r²SCAN with spin–orbit coupling gives CaGeZn (#187) (remark: The undoped crystal's own electrons and holes change the coefficient by 10 μV/K or more up to 10²¹ per cm³ at 300 K, up to 10²¹ at 600 K and up to 10²¹ at 900 K, and the second set's often at heavier doping and lower temperature too. Those values, of which some even have their sign reversed, hang on the overlap, and on giving electrons and holes the same relaxation time. r2SCAN can close a real gap. HSE06 gives these bands no gap) an intrinsic Seebeck coefficient at room temperature with DOS scattering of 30 μV/K, an intrinsic Seebeck coefficient at 600 K with DOS scattering of 66 μV/K and an intrinsic Seebeck coefficient at 900 K with DOS scattering of 62 μV/K.
HSE06 with spin–orbit coupling gives Ni2Pd2Sb4Zr3 (#6) an intrinsic Seebeck coefficient at room temperature with DOS scattering of 32 μV/K, an intrinsic Seebeck coefficient at 600 K with DOS scattering of 49 μV/K and an intrinsic Seebeck coefficient at 900 K with DOS scattering of 44 μV/K.
r²SCAN with spin–orbit coupling gives CdCu2Se3SiTe (#8) (remark: The undoped crystal's own electrons and holes change the coefficient by 10 μV/K or more up to 10¹⁸ per cm³ at 600 K and up to 10¹⁹ at 900 K, and the second set's often at heavier doping and lower temperature too. Those values, of which some even have their sign reversed, hang on the gap, and on giving electrons and holes the same relaxation time. r2SCAN usually makes a gap too narrow. HSE06 gives these bands a gap of 1.28 eV) an intrinsic Seebeck coefficient at 600 K with DOS scattering of -520 μV/K and an intrinsic Seebeck coefficient at 900 K with DOS scattering of -331 μV/K.
r²SCAN with spin–orbit coupling predicts that CaIn2P2 (#166) (remark: The undoped crystal's own electrons and holes change the coefficient by 10 μV/K or more up to 10¹⁸ per cm³ at 900 K, and the second set's often at heavier doping and lower temperature too. Those values hang on the gap, and on giving electrons and holes the same relaxation time. r2SCAN usually makes a gap too narrow. HSE06 gives these bands a gap of 1.13 eV) has an intrinsic Seebeck coefficient at 600 K with DOS scattering of 373 μV/K and an intrinsic Seebeck coefficient at 900 K with DOS scattering of 319 μV/K.
HSE06 with spin–orbit coupling predicts that As3Ga3In2S3 (#25) has an intrinsic Seebeck coefficient at 900 K with DOS scattering of -905 μV/K.
r²SCAN with spin–orbit coupling gives PdS4Se2Ta2 (#12) (remark: The undoped crystal's own electrons and holes change the coefficient by 10 μV/K or more up to 10²⁰ per cm³ at 300 K, up to 10²⁰ at 600 K and up to 10²¹ at 900 K, and the second set's often at heavier doping and lower temperature too. Those values, of which some even have their sign reversed, hang on the overlap, and on giving electrons and holes the same relaxation time. r2SCAN can close a real gap. HSE06 gives these bands no gap) an intrinsic Seebeck coefficient at room temperature with DOS scattering of 11 μV/K, an intrinsic Seebeck coefficient at 600 K with DOS scattering of 37 μV/K and an intrinsic Seebeck coefficient at 900 K with DOS scattering of 42 μV/K.
r²SCAN with spin–orbit coupling gives Ag2O2Pd (#71) (remark: The undoped crystal's own electrons and holes change the coefficient by 10 μV/K or more up to 10¹⁸ per cm³ at 300 K, up to 10²⁰ at 600 K and up to 10²⁰ at 900 K, and the second set's often at heavier doping and lower temperature too. Those values, of which some even have their sign reversed, hang on the gap, and on giving electrons and holes the same relaxation time. r2SCAN usually makes a gap too narrow. HSE06 gives these bands a gap of 1.10 eV) an intrinsic Seebeck coefficient at room temperature with DOS scattering of -346 μV/K, an intrinsic Seebeck coefficient at 600 K with DOS scattering of -202 μV/K and an intrinsic Seebeck coefficient at 900 K with DOS scattering of -168 μV/K.
r²SCAN with spin–orbit coupling gives Ba2InTe5Y (#36) (remark: The undoped crystal's own electrons and holes change the coefficient by 10 μV/K or more up to 10¹⁸ per cm³ at 900 K, and the second set's often at heavier doping and lower temperature too. Those values hang on the gap, and on giving electrons and holes the same relaxation time. r2SCAN usually makes a gap too narrow. HSE06 gives these bands a gap of 1.14 eV) an intrinsic Seebeck coefficient at 600 K with DOS scattering of -599 μV/K and an intrinsic Seebeck coefficient at 900 K with DOS scattering of -436 μV/K.
r²SCAN with spin–orbit coupling predicts that rock-salt SnTe (#225) (remark: The undoped crystal's own electrons and holes change the coefficient by 10 μV/K or more up to 10¹⁸ per cm³ at 300 K, up to 10¹⁹ at 600 K and up to 10²⁰ at 900 K, and the second set's often at heavier doping and lower temperature too. Those values hang on the gap, and on giving electrons and holes the same relaxation time. r2SCAN usually makes a gap too narrow. HSE06 gives these bands a gap of 0.06 eV) has an intrinsic Seebeck coefficient at room temperature with DOS scattering of 272 μV/K, an intrinsic Seebeck coefficient at 600 K with DOS scattering of 152 μV/K and an intrinsic Seebeck coefficient at 900 K with DOS scattering of 110 μV/K.
r²SCAN with spin–orbit coupling predicts that CuGaSeTe (#24) (remark: The undoped crystal's own electrons and holes change the coefficient by 10 μV/K or more up to 10¹⁸ per cm³ at 600 K and up to 10¹⁹ at 900 K, and the second set's often at heavier doping and lower temperature too. Those values, of which some even have their sign reversed, hang on the gap, and on giving electrons and holes the same relaxation time. r2SCAN usually makes a gap too narrow. HSE06 gives these bands a gap of 1.09 eV) has an intrinsic Seebeck coefficient at room temperature with DOS scattering of -779 μV/K, an intrinsic Seebeck coefficient at 600 K with DOS scattering of -382 μV/K and an intrinsic Seebeck coefficient at 900 K with DOS scattering of -249 μV/K.
r²SCAN with spin–orbit coupling gives AgAsGa2Se2 (#119) (remark: The undoped crystal's own electrons and holes change the coefficient by 10 μV/K or more up to 10¹⁹ per cm³ at 600 K and up to 10¹⁹ at 900 K, and the second set's often at heavier doping and lower temperature too. Those values, of which some even have their sign reversed, hang on the gap, and on giving electrons and holes the same relaxation time. r2SCAN usually makes a gap too narrow. HSE06 gives these bands a gap of 0.84 eV) an intrinsic Seebeck coefficient at room temperature with DOS scattering of -563 μV/K, an intrinsic Seebeck coefficient at 600 K with DOS scattering of -267 μV/K and an intrinsic Seebeck coefficient at 900 K with DOS scattering of -169 μV/K.
r²SCAN with spin–orbit coupling gives AsNaZn (#129) (remark: The undoped crystal's own electrons and holes change the coefficient by 10 μV/K or more up to 10¹⁸ per cm³ at 900 K, and the second set's often at heavier doping and lower temperature too. Those values hang on the gap, and on giving electrons and holes the same relaxation time. r2SCAN usually makes a gap too narrow) an intrinsic Seebeck coefficient at 600 K with DOS scattering of -532 μV/K and an intrinsic Seebeck coefficient at 900 K with DOS scattering of -429 μV/K.
r²SCAN with spin–orbit coupling gives BiO6PdSb (#163) (remark: The undoped crystal's own electrons and holes change the coefficient by 10 μV/K or more up to 10¹⁸ per cm³ at 900 K, and the second set's often at heavier doping and lower temperature too. Those values hang on the gap, and on giving electrons and holes the same relaxation time. r2SCAN usually makes a gap too narrow. HSE06 gives these bands a gap of 2.10 eV) an intrinsic Seebeck coefficient at 900 K with DOS scattering of -98 μV/K.
r²SCAN with spin–orbit coupling predicts that B2 FeSi (remark: The undoped crystal's own electrons and holes change the coefficient by 10 μV/K or more up to 10²¹ per cm³ at 300 K, up to 10²¹ at 600 K and up to 10²¹ at 900 K, and the second set's often at heavier doping and lower temperature too. Those values hang on the overlap, and on giving electrons and holes the same relaxation time) has an intrinsic Seebeck coefficient at room temperature with DOS scattering of 41 μV/K, an intrinsic Seebeck coefficient at 600 K with DOS scattering of 54 μV/K and an intrinsic Seebeck coefficient at 900 K with DOS scattering of 58 μV/K.
r²SCAN with spin–orbit coupling predicts that ordered Cd0.5Zn0.5Se (#160) has an intrinsic Seebeck coefficient at 600 K with DOS scattering of -938 μV/K and an intrinsic Seebeck coefficient at 900 K with DOS scattering of -624 μV/K.
r²SCAN with spin–orbit coupling predicts that B4CDy2 (#71) (remark: The undoped crystal's own electrons and holes change the coefficient by 10 μV/K or more up to 10²¹ per cm³ at 300 K, up to 10²¹ at 600 K and up to 10²¹ at 900 K, and the second set's often at heavier doping and lower temperature too. Those values, of which some even have their sign reversed, hang on the overlap, and on giving electrons and holes the same relaxation time. r2SCAN can close a real gap) has an intrinsic Seebeck coefficient at room temperature with DOS scattering of -18 μV/K, an intrinsic Seebeck coefficient at 600 K with DOS scattering of -27 μV/K and an intrinsic Seebeck coefficient at 900 K with DOS scattering of -32 μV/K.
HSE06 with spin–orbit coupling predicts that AsBiTe3 (#11) has an intrinsic Seebeck coefficient at room temperature with DOS scattering of -321 μV/K, an intrinsic Seebeck coefficient at 600 K with DOS scattering of -269 μV/K and an intrinsic Seebeck coefficient at 900 K with DOS scattering of -217 μV/K.
HSE06 with spin–orbit coupling predicts that Bi2OSe2 (P4/nmm) has an intrinsic Seebeck coefficient at room temperature with DOS scattering of -430 μV/K, an intrinsic Seebeck coefficient at 600 K with DOS scattering of -220 μV/K and an intrinsic Seebeck coefficient at 900 K with DOS scattering of -154 μV/K.
HSE06 with spin–orbit coupling predicts that TiS2 (R-3m) has an intrinsic Seebeck coefficient at room temperature with DOS scattering of 936 μV/K, an intrinsic Seebeck coefficient at 600 K with DOS scattering of 480 μV/K and an intrinsic Seebeck coefficient at 900 K with DOS scattering of 338 μV/K.
HSE06 with spin–orbit coupling gives Ba2Cd2As3 (C2/m) an intrinsic Seebeck coefficient at 600 K with DOS scattering of -195 μV/K and an intrinsic Seebeck coefficient at 900 K with DOS scattering of -89 μV/K.
r²SCAN with spin–orbit coupling gives Bi2O2Se (C2/c) (remark: The undoped crystal's own electrons and holes change the coefficient by 10 μV/K or more up to 10¹⁸ per cm³ at 900 K, and the second set's often at heavier doping and lower temperature too. Those values hang on the gap, and on giving electrons and holes the same relaxation time. r2SCAN usually makes a gap too narrow. HSE06 gives these bands a gap of 1.41 eV) an intrinsic Seebeck coefficient at 600 K with DOS scattering of -932 μV/K and an intrinsic Seebeck coefficient at 900 K with DOS scattering of -624 μV/K.
r²SCAN with spin–orbit coupling gives GePdTi (#62) (remark: The undoped crystal's own electrons and holes change the coefficient by 10 μV/K or more up to 10²⁰ per cm³ at 300 K, up to 10²¹ at 600 K and up to 10²¹ at 900 K, and the second set's often at heavier doping and lower temperature too. Those values hang on the overlap, and on giving electrons and holes the same relaxation time. HSE06 gives these bands no gap) an intrinsic Seebeck coefficient at room temperature with DOS scattering of -28 μV/K, an intrinsic Seebeck coefficient at 600 K with DOS scattering of -24 μV/K and an intrinsic Seebeck coefficient at 900 K with DOS scattering of -12 μV/K.
DFT-HSE06 gives CdDy2Ge2 (#127) an intrinsic Seebeck coefficient at room temperature with DOS scattering of 0 μV/K, an intrinsic Seebeck coefficient at 600 K with DOS scattering of -1 μV/K and an intrinsic Seebeck coefficient at 900 K with DOS scattering of 0 μV/K.
HSE06 with spin–orbit coupling gives ordered Ba0.5Sr0.5Te2 (#125) an intrinsic Seebeck coefficient at 600 K with DOS scattering of 691 μV/K and an intrinsic Seebeck coefficient at 900 K with DOS scattering of 482 μV/K.